Calculated properties

With DFT (PBEsol), we obtain for a neutral As_{Ga} center (next to 4 As) in As4Ga5N in Imm2, orthorhombic (30 atoms per supercell) a density of states within about 0.4 eV of the Fermi level of 0.134 states/eV per atom.